compound; symmetry; case; method; remark; result; lab value
AlB2-type YB2; P6/mmm, No. 191; under uniaxial strain of -3% in the [11-20] direction; DFT-LDA; without LO-TO splitting; maximum zone-center phonon frequency (no LO-TO splitting) 698 cm⁻¹; -
hexagonal SrGa2P2; P63/mmc, No. 194; lattice fixed to that of CaGa2P2; GGA-PBE; -; "second-order elastic constant C44 47.92 GPa; polycrystalline Poisson's ratio ν (Hill average) 0.246; longitudinal wave speed cL in a polycrystal 5.623 km s⁻¹; transverse acoustic velocity vT in polycrystalline form 3.264 km s⁻¹; Debye temperature derived from elastic moduli 388.2 K"; -
monoclinic ScCu3In2O6; C2/m, No. 12; +0.8% isotropic strain within the (001) plane; WC; -; effective mass of electrons 0.59 m0; -
rhombohedral Pb4Sb2S5Te2; R-3m, No. 166; under uniaxial strain of -2.4% in the [1-100] direction, other dimensions fixed; vdW-DF-cx; -; calculated E_gap 0.21 eV; -
HfTiN2; C2/m; R-3m order; GGA-PBEsol; -; calculated E_gap 0.00 eV; -
tetragonal Li4NH; I41/a, No. 88; -; GGA-PBEsol; -; total (electronic + ionic) dielectric constant 11.8; -
monoclinic Sn2SiC; Cm, No. 8; -; GGA-PBEsol; -; formation enthalpy 0.34 eV atom⁻¹; -
trigonal MgCd2ZnS4; P3m1, No. 156; -; GGA-PBEsol; -; total (electronic + ionic) dielectric constant 8.7; -
CaF2-type CoSi2; -; -; DFT-LDA; -; "DOS within ~0.2 eV of EF 0.334 states/eV per atom; mean magnitude of the group velocity on the Fermi surface 7.607 10⁵ m/s; GH 78.46 GPa; Young's modulus E in the Hill approximation 208.0 GPa; second-order elastic constant C11 273.8 GPa; second-order elastic constant C12 160.7 GPa"; Young's modulus 160 GPa, C11 225 GPa (single crystal, 298 K, ultrasonic), C12 138 GPa (single crystal, 298 K, ultrasonic)
monoclinic HfGe2Si3N8; C2, No. 5; -3% isotropic strain within the (001) plane; HSE06@PBE; -; calculated direct gap Eg,dir 3.154 eV; -
hexagonal GdZnTl; P63/mmc, No. 194; -; r2SCAN+D3(BJ)-ATM; -; maximum atom-resolved spin moment 7.269 μB; -
tetragonal CsSnI2Br; P4/mmm, No. 123; atomic ordering with Pmmm symmetry; MACE-MPA-0 (machine-learned potential); -; volume 46.7 Å³/atom; -